Q: What does RPBE//rev-vdW-DF2 give for the reaction SiCl* + H* → HCl* + Si* on Si-terminated Mo5Si3(110)?
A: The activation energy E_a (reference: reactants adsorbed separately) is 2.16 eV.